Cs2FI in R-3m, rhombohedral, (11-20)-oriented surface, film thickness 4.8 Å / GGA-PBE / electron affinity: 1.5 eV